First-principles data

ScCoC₂ [#38], keeping the YCoC₂ lattice by PBEsol => DOS near EF (about ±0.2 eV) 0.454 states/eV per atom, average Fermi velocity 2.544 10⁵ m/s
BaLu₂O₄ [#63] by PBEsol => lowest zone-center optical phonon frequency (negative if imaginary) 45.91 cm⁻¹